[r2SCAN meta-GGA] MgGeO3 ilmenite: electronic permittivity = 3.38, lowest optical vibration at Γ = 204 cm⁻¹, highest vibration at Γ, with the longitudinal shift = 758 cm⁻¹
[r2SCAN meta-GGA] Mg2(CH2O2N)(BO3) (Ama2): electronic permittivity = 2.10
[r2SCAN meta-GGA] Ag2TaSbO6 (C2/m): electronic permittivity = 4.33, lowest optical vibration at Γ = 35 cm⁻¹, highest vibration at Γ, with the longitudinal shift = 958 cm⁻¹
[HSE06, on the structure from r2SCAN+U] TiFe2O5 (C2/m): electronic permittivity = 4.73
[HSE06, on the structure from r2SCAN+U] CoMg2O4 (P4122): electronic permittivity = 4.54